First-principles data

r2SCANh predicts that AgSbO3 (F-43m) has a formation energy per atom of -1.16 eV/atom. DFT-r2SCAN predicts that SrAu4S3 (C2/m) has a formation energy per atom of -0.67 eV/atom.